DFT results

AgCdVO4 (space group Cc); TASK; calculated energy band gap: 2.66 eV
LiNiZn (space group Cmmm); r2SCAN; mean atomic volume: 12.0 Å^3/atom
YIrP (space group Pnma); r2SCAN; width of the photon-energy interval showing hyperbolic behaviour: 0.00 eV; chroma: 3; CIE L*: 71; CIELAB red–green component: 3; CIELAB b*: 0.00; minimum plasma energy over polarizations: 2.26 eV
hexagonal SmPdP (space group P6$_{3}$/mmc, No. 194); PBEsol, at 300 K with vibrations; atomic volume at room temperature with phonon contributions (PBEsol): 19.21 Å^3/atom